Computed values

formula	symmetry	method	reciprocal of the direction-averaged inverse hole effective mass [mₑ]
CsLiO	P63/mmc	SCAN	0.910